r2SCAN gives B diffusing interstitially in MoSi<sub>2</sub> (#139) (at the highest-energy transition state for diffusion along [001], B coordinated by 6 Si and 2 Mo) a shortest B-Si interatomic distance of 1.97 Å, a shortest B-Mo interatomic distance of 2.02 Å, a shortest distance from B to any Si site of the undistorted host lattice of 1.68 Å and a site-to-site distance d for the B jump of 1.92 Å.